{"compound": "Si(100)-2×1 with both atoms of every dimer capped by a single H", "system": "reaction Si-H* + Ni(iPr-amd)2 → Si-Ni(iPr-amd)* + HiPr-amd (ligand exchange on a hydrogen-ended surface; iPr-amd = N,N'-diisopropylacetamidinato), 1.18 nm² cell", "method": "r²SCAN+rVV10", "zero-point correction to the adsorption energy before reaction [eV]": 0.03, "zero-point correction to the reaction energy (from the separated reactants to the separated products) [eV]": 0.15}
{"compound": "clean (-111)-oriented slab of monoclinic HfO2", "system": "ligand transfer O* + SiF4 → O-SiF3* + F*, which hands F to a top Hf atom (originally bonded to 6 O), 1.31 nm² cell", "method": "r²SCAN+rVV10", "zero-point correction to the adsorption energy before reaction [eV]": 0.05, "zero-point correction to the reaction energy (from the separated reactants to the product) [eV]": 0.04}
{"compound": "hydroxylated MgO(111), with 13.1 bridging OH per nm²", "system": "reaction O-H* + Ti(NMe2)4 → O-Ti(NMe2)3* + HNMe2 (first ligand exchange), 0.91 nm² cell", "method": "r²SCAN+rVV10", "zero-point correction to the adsorption energy before reaction [eV]": 0.00, "zero-point correction to the reaction energy (from the separated reactants to the separated products) [eV]": 0.04}
{"compound": "adsorbate-free Ge(100) reconstructed p(2×2) with buckled dimers", "system": "reaction AlMe3 → AlMe2* + Me* (dissociative adsorption), 1.28 nm² cell", "method": "r²SCAN+rVV10", "remark": "a more strongly bound state lies off this path", "zero-point correction to the adsorption energy before reaction [eV]": 0.04}
{"compound": "bare α-Al2O3(1-102) slab", "system": "etch step *Al + *OH + HCl(g) → *Al-Cl + H2O(g) (HCl turning OH into H2O; once the site has reacted with 1 HCl), 1.22 nm² cell", "method": "r²SCAN+rVV10", "zero-point correction to the adsorption energy before reaction [eV]": 0.06, "zero-point correction to the reaction energy (from the separated reactants to the separated products) [eV]": 0.01}
{"compound": "bare TiN(100)", "system": "reaction W(CO)6 → W(CO)5* + CO* (dissociative adsorption), 1.16 nm² cell", "method": "r²SCAN+rVV10", "remark": "its electronic state is in doubt", "zero-point correction to the adsorption energy before reaction [eV]": 0.00, "zero-point correction to the reaction energy (from the separated reactants to the product) [eV]": 0.00}
{"compound": "Si0.5Ge0.5(100)-(2×1), with one Cl on each dimer atom", "system": "etch step (*GeCl)(*Si)2SiCl + Cl(g) → (*Si)2SiCl2 + *GeCl• (Cl• breaking the Si-Ge dimer bond, from the Si side), at a site where one Si atom starts bonded to Cl at 2.05, Si at 2.35, Si at 2.36, Ge at 2.47 Å, 1.22 nm² cell", "method": "r²SCAN+rVV10", "remark": "one random arrangement of the alloy; without the halogen atom's spin-orbit coupling", "zero-point correction to the adsorption energy before reaction [eV]": 0.01, "zero-point correction to the reaction energy (from the separated reactants to the product) [eV]": 0.04}
{"compound": "GaF3(01-12) at its fivefold site", "system": "ligand transfer F* + BBr3 → Br* + BFBr2, which hands Br to a top Ga atom (originally bonded to 5 F), 2.01 nm² cell", "method": "r²SCAN+rVV10", "zero-point correction to the adsorption energy before reaction [eV]": 0.02, "zero-point correction to the reaction energy (from the separated reactants to the separated products) [eV]": 0.01}
{"compound": "(0001) surface of LaF3", "system": "ligand transfer F* + BCl3 → Cl* + BFCl2, which hands Cl to a top La atom (originally bonded to 9 F; already with 1 Cl in place of as many F), 1.33 nm² cell", "method": "r²SCAN+rVV10", "zero-point correction to the adsorption energy before reaction [eV]": 0.03}
{"compound": "(101) surface of α-cristobalite SiO2 with 4.9 Q³ silanols per nm²", "system": "reaction Ga-O-H* + SiCl4 → Ga-O-SiCl3* + HCl (next cycle's ligand exchange; following O-H* + GaMe3 → O-GaMe2* + CH4 and then O-GaMe2* + H2O → O-GaMe(OH)* + CH4 and then O-GaMe(OH)* + H2O → O-Ga(OH)2* + CH4; the grafted Ga is bonded to one O and one OH of the surface), 1.63 nm² cell", "method": "r²SCAN+rVV10", "remark": "the starting surface has a lower form", "zero-point correction to the adsorption energy before reaction [eV]": 0.01, "zero-point correction to the reaction energy (from the separated reactants to the separated products) [eV]": -0.10}
{"compound": "GaN(0001) with 3 F per 4 outermost Ga atoms", "system": "ligand transfer F* + Hacac → acac* + HF, which hands acac to a top Ga atom (originally bonded to 3 N and 3 F), 1.40 nm² cell", "method": "r²SCAN+rVV10", "remark": "the polar slab has an unscreened field", "zero-point correction to the adsorption energy before reaction [eV]": 0}
{"compound": "β-Si3N4(0001) surface with 6.0 NH2/nm² and 6.0 NH/nm²", "system": "reaction N-SiH2(NEt2)* + NH2 → N-SiH2(NH2)* + NEt2 (ligand's substitution by a radical; following N-H* + SiH2(NEt2)2 → N-SiH2(NEt2)* + HNEt2; the grafted Si is bonded to one NH of the surface), 1.50 nm² cell", "method": "r²SCAN+rVV10", "remark": "the surface has already gained unpaired spins", "zero-point correction to the adsorption energy before reaction [eV]": 0.14}